We ran harmonic transition-state theory on optB88-vdW//rev-vdW-DF2 on the elementary step SiCl2SiCl3* → SiCl3* + SiCl2* on Si-terminated PtSi(011) (b < a < c setting) (remark: the same calculation in rev-vdW-DF2 missed its lab check on barriers; the saddle is mainly another motion than the bond's breaking; further bonds break past the saddle) and found that its log10 of the rate constant of the forward reaction in s⁻¹ at 200 °C is 4.5, its log10 of the rate constant of the forward reaction in s⁻¹ at 300 °C is 5.9, its log10 of the rate constant of the forward reaction in s⁻¹ at 400 °C is 6.9 and its log10 of the reverse rate constant in s⁻¹ at 300 °C, per site at unit coverages is 1.7.
When B2H6 adsorbed on amorphous Si3N4 film surface with NH2 and NH site densities of 4.3 and 4.3 nm⁻², respectively (1.16 nm² cell, gas at 10 Pa) is calculated with transition-state theory on rev-vdW-DF2//r2SCAN+rVV10 (remark: not checked against measurements; one patch of a glass that a learned potential made; the slab has a lower form), the log10 of the equilibrium fractional coverage of the molecular (non-dissociated) precursor state at 250 °C, ignoring its reactions is -7.6.